DFT results

optB88-vdW//r²SCAN+rVV10 gives the reaction O-H* + HfCpCl3 → O-Hf(C5H5)Cl2* + HCl (HfCpCl3 = trichloro(cyclopentadienyl)hafnium) at a full inhibitor layer of bis(dimethylamino)dimethylsilane (bound by SiMe2(NMe2)2 + H* → SiC4H12N* + C2H7N; 2.1 per nm²), less one molecule per cell, on amorphous SiO2 with 4.1 OH per 100 Å² of surface (cell footprint 1.45 nm²) (remark: not checked against measurements; one patch of a glass that a learned potential made; the reference layer relaxed to a lower form; the slab has a lower form) an apparent activation energy relative to the separated reactants of -0.28 eV, an activation barrier relative to the adsorbed state of 0.66 eV, a ΔE_TS = E_TS(with inhibitor) − E_TS(without inhibitor), best site on each surface of 0.26 eV, an energy change of reaction from isolated reactants to adsorbed products of -0.70 eV and an E(separated products) − E(separated reactants) of -0.33 eV.